Simulation summary

Q: What does transition-state theory on optB88-vdW//r2SCAN+rVV10 give for the reaction O-[C8H11O2Si]* + Ru(EtCp)2 → O-Ru(EtCp)* + [C8H11O2Si]EtCp (Ru(EtCp)2 = bis(ethylcyclopentadienyl)ruthenium) at a full inhibitor layer of trimethoxy(phenyl)silane (bound by SiPh(OMe)3 + H* → SiC8H11O2* + CH4O; 2.1 per nm²) on amorphous SiO2 with 4.1 OH per nm² (1.45 nm² cell, gas at 10 Pa) (remark: not checked against measurements; a higher saddle may lie on the way; from a constrained structure, not a true saddle; one patch of a glass that a learned potential made; the slab has a lower form; with estimated vibrations)?
A: The log10[k(250 °C)/s⁻¹] for the adsorbed precursor state reacting is -25.5.

Task: estimate the transition-state theory on rev-vdW-DF2//r2SCAN+rVV10 result for the reaction SiPh(OMe)3 → SiPh(OMe)2* + OMe* (SiPh(OMe)3 = trimethoxy(phenyl)silane) on amorphous HfO₂ with 6.7 OH/nm² (cell footprint 1.19 nm², gas pressure set to 10 Pa) (remark: this method missed its lab check on sticking probabilities; a lower path may exist; a proton moves first, over the path's highest saddle; includes a surface proton's move; one patch of a glass that a learned potential made; other bonds change too).
Answer: log10[k(250 °C)/s⁻¹] for the adsorbed precursor state reacting 12.5

Task: estimate the transition-state theory on rev-vdW-DF2//r2SCAN+rVV10 result for the reaction O-H* + MoCl5 → O-MoCl4* + HCl at a full inhibitor layer of hexanethiol (bound by HexSH + OH* → C6H13S* + H2O; 4.5 per nm²), less one molecule per cell, on amorphous Al₂O₃ with 7.2 OH/nm² (cell footprint 1.11 nm², gas pressure set to 10 Pa) (remark: not checked against measurements; one patch of a glass that a learned potential made; the slab has a lower form; with estimated vibrations).
Answer: log10[k(400 °C)/s⁻¹] for the adsorbed precursor state reacting -0.5

Task: estimate the transition-state theory on ωB97M-V//r2SCAN+rVV10 result for the reaction benzotriazole → C6H4N3* + H* (by N-H scission, opening one of the surface's Si-N bonds) on a-Si₃N₄ surface bearing 4.3 NH₂ groups and 4.3 NH groups per nm² (cell footprint 1.16 nm², gas pressure set to 10 Pa) (remark: r2SCAN+rVV10 missed its lab check on sticking probabilities; its edge-sharing tetrahedra may be unusually reactive; one patch of a glass that a learned potential made; the slab has a lower form; with estimated vibrations).
Answer: log10[k(250 °C)/s⁻¹] for the adsorbed precursor state reacting 7.8

Q: What does transition-state theory on optB88-vdW//r2SCAN+rVV10 give for the reaction Ru(PhEt)(Et-chd) → Ru(PhEt)* + Et-chd* (Ru(PhEt)(Et-chd) = (1-ethyl-1,4-cyclohexadiene)(ethylbenzene)ruthenium) at a full inhibitor layer of butylphosphonic acid (bound by BuPO3H2 → PC4H10O3* + ½ H2; 5.6 per nm²) on clean TiN(100) (cell footprint 1.78 nm², gas pressure set to 10 Pa) (remark: not checked against measurements; a structure isn't fully relaxed; a surface atom is drawn up, over an unknown barrier; from a constrained structure, not a true saddle; its electronic state is in doubt; with estimated vibrations)?
A: The log10[k(250 °C)/s⁻¹] for the adsorbed precursor state reacting is -91.2.

Task: estimate the transition-state theory on optB88-vdW//r2SCAN+rVV10 result for the reaction Ru(chd)(CO)3 → Ru(chd)(CO)3* (between the inhibitors; Ru(chd)(CO)3 = tricarbonyl(1,3-cyclohexadiene)ruthenium) at a full inhibitor layer of bis(dimethylamino)dimethylsilane (bound by SiMe2(NMe2)2 → SiC6H17N2* + ½ H2; 1.9 per nm²) on bare Ru(0001) (1.57 nm² cell, gas at 10 Pa) (remark: not checked against measurements; from a constrained structure, not a true saddle; the inhibitors move aside, over an unknown barrier; the top may be a constrained point on the way into the layer; with estimated vibrations).
Answer: log10[k(250 °C)/s⁻¹] for the adsorbed precursor state reacting 3.1

Task: estimate the transition-state theory on rev-vdW-DF2//r2SCAN+rVV10 result for the reaction Si(nPr)(OMe)3 → Si(nPr)(OMe)2* + OMe* (Si(nPr)(OMe)3 = trimethoxy(propyl)silane) on Pt(111) (clean surface) (cell footprint 1.07 nm², gas pressure set to 10 Pa) (remark: this method missed its lab check on sticking probabilities; its electronic state is in doubt).
Answer: log10[k(250 °C)/s⁻¹] for the adsorbed precursor state reacting 3.7

Task: estimate the transition-state theory on rev-vdW-DF2//r2SCAN+rVV10 result for the reaction Si(nPr)Cl3 → SiC3H7Cl2* + Cl* (Si(nPr)Cl3 = trichloro(propyl)silane) on Cu(111) (clean surface) (cell footprint 0.88 nm², gas pressure set to 10 Pa) (remark: this method missed its lab check on sticking probabilities; with estimated vibrations).
Answer: log10[k(250 °C)/s⁻¹] for the adsorbed precursor state reacting 3.2

Q: What does transition-state theory on optB88-vdW//r2SCAN+rVV10 give for the reaction MoO2Cl2 → MoO2Cl2* (between the inhibitors) at a full inhibitor layer of pyridine (bound by pyridine → C5H4N* + H*; 3.8 per nm²) on clean TiSi₂(001) with the C54 structure (cell footprint 1.57 nm², gas pressure set to 10 Pa) (remark: not checked against measurements; a lower path may exist; from a constrained structure, not a true saddle; the adsorbed precursor is ionized, so this holds only at about one per cell; the slab has a lower form; the top may be a constrained point on the way into the layer; with estimated vibrations)?
A: The log10[k(400 °C)/s⁻¹] for the adsorbed precursor state reacting is 9.7.

Task: estimate the transition-state theory on rev-vdW-DF2//r2SCAN+rVV10 result for the reaction HfI4 → HfI4* (between the inhibitors) at a full inhibitor layer of bis(dimethylamino)dimethylsilane (bound by SiMe2(NMe2)2 → SiC4H12N* + C2H6N*; 1.3 per nm²) on W(110) (clean surface) (cell footprint 1.48 nm², gas pressure set to 10 Pa) (remark: not checked against measurements; from a constrained structure, not a true saddle; the inhibitors move aside, over an unknown barrier; the top may be a constrained point on the way into the layer; with estimated vibrations).
Answer: log10[k(250 °C)/s⁻¹] for the adsorbed precursor state reacting 0.8

Task: estimate the transition-state theory on optB88-vdW//r2SCAN+rVV10 result for the reaction O-H* + MoO2Cl2 → O-MoOCl2(OH)* on amorphous WO3 with 4.1 OH per nm² (a model of tungsten's native oxide) (1.46 nm² cell, gas at 10 Pa) (remark: r2SCAN+rVV10 missed its lab check on sticking probabilities; one patch of a glass that a learned potential made; with estimated vibrations).
Answer: log10[k(250 °C)/s⁻¹] for the adsorbed precursor state reacting 10.2

Task: estimate the transition-state theory on ωB97M-V//r2SCAN+rVV10 result for the reaction O-H* + Ru(EtCp)(NC4H4) → O-Ru(NC4H4)* + EtCpH (Ru(EtCp)(NC4H4) = (ethylcyclopentadienyl)(pyrrolyl)ruthenium) on hydroxylated monoclinic ZrO2(-111), with 4.5 bridging OH per nm² (1.33 nm² cell, gas at 10 Pa) (remark: r2SCAN+rVV10 missed its lab check on sticking probabilities; a higher saddle may lie on the way; with estimated vibrations).
Answer: log10[k(250 °C)/s⁻¹] for the adsorbed precursor state reacting -10.1

Task: estimate the transition-state theory on rev-vdW-DF2//r2SCAN+rVV10 result for the reaction Mo(NtBu)2(NMe2)2 → Mo(NtBu)2(NMe2)* + NMe2* (Mo(NtBu)2(NMe2)2 = bis(tert-butylimido)bis(dimethylamido)molybdenum) at a full inhibitor layer of butylphosphonic acid (bound by BuPO3H2 → PC4H10O3* + ½ H2; 5.9 per nm²), less one molecule per cell, on Mo(110) (clean surface) (cell footprint 1.54 nm², gas pressure set to 10 Pa) (remark: not checked against measurements; a surface atom is drawn up, over an unknown barrier; from a constrained structure, not a true saddle; its electronic state is in doubt; the inhibitors move aside, over an unknown barrier; the reference layer relaxed to a lower form; the top may be a constrained point on the way into the layer; with estimated vibrations).
Answer: log10[k(250 °C)/s⁻¹] for the adsorbed precursor state reacting -72.3